{"formula": "ordered Cs0.5K0.5F", "sg": "P4/mmm, no. 123", "case": "neutral V_K center, relative to the pure elements, supercell of 32 atoms", "xc": "vdW-DF2", "remark": "doubtful: it includes the strain energy of another functional's geometry", "formation energy [eV]": 5.45}
{"formula": "ordered Ga0.8Al0.2P", "sg": "Imm2, no. 44", "case": "neutral V_P center (next to 2 Al and 2 Ga), relative to the pure elements, supercell of 30 atoms", "xc": "PBE", "formation energy [eV]": 3.79}
{"formula": "ScInAl2N4", "sg": "Pm, no. 6", "case": "neutral V_N center (next to 1 Al, 2 In and 1 Sc), relative to the pure elements, supercell of 32 atoms", "xc": "PET-OMat-S (machine-learned potential)", "formation energy [eV]": 1.80}
{"formula": "WMoSeTe3", "sg": "P3m1, no. 156", "case": "neutral V_W center, relative to the pure elements, supercell of 24 atoms", "xc": "LDA", "remark": "doubtful: it includes the strain energy of another functional's geometry", "formation energy [eV]": 3.29}
{"formula": "Hf5Al2C3", "sg": "R-3m, no. 166", "case": "neutral C_Al center, relative to the pure elements, supercell of 30 atoms", "xc": "PET-OMAD-S (machine-learned potential)", "formation energy [eV]": 2.76}
{"formula": "MgZnO2", "sg": "P-4m2", "case": "neutral Mg vacancy, 32-atom cell, from the pure elements", "xc": "revPBE", "remark": "doubtful: it includes the strain energy of another functional's geometry", "formation energy [eV]": 8.18}
{"formula": "Hf2ZrCN2", "sg": "I4/mmm, no. 139", "case": "neutral V_N center, relative to the pure elements, supercell of 30 atoms", "xc": "PBEsol", "remark": "doubtful: it includes the strain energy of another functional's geometry", "formation energy [eV]": 3.72}
{"formula": "SnGe2Te3", "sg": "Cm, no. 8", "case": "neutral V_Ge center (site 2 of 2), relative to the pure elements, supercell of 24 atoms", "xc": "LDA", "remark": "doubtful: it includes the strain energy of another functional's geometry", "formation energy [eV]": 0.70}